At the DFT (PBEsol) level, Zn6TiO8 [Fm-3m] shows an average electron effective mass of 0.24 m_0.
At the r2SCAN meta-GGA level, GaAl4BP6 [Cm, #8] shows an average electron effective mass of 0.36 m_0.
According to DFT (PBEsol), MgScIrSi [F-43m, #216] has an average electron effective mass of 0.33 m_0.
At the r2SCAN meta-GGA level, CdZn4S2Te3 [R3m, #160] shows an average electron effective mass of 0.16 m_0.